We ran r²SCAN+rVV10//rev-vdW-DF2 on the reaction CH3OH* → CH3* + OH* on Rh(111) precovered with 1.9 acac per nm² (1.57 nm² cell, acac: acetylacetonate) (remark: not checked against measurements; the slab's lower magnetic state isn't used) and found that its reaction energy for separately adsorbed reactants and products is -0.13 eV.
When CH3CCH on Hf/N-terminated HfN(100) is calculated with rev-vdW-DF2 (remark: this method missed its lab check; the program warned about an electronic state), the ΔE_ads (negative for stable adsorption) is -1.65 eV and the ΔE_form (ref. CH4(g) and H2(g)) is 3.18 eV.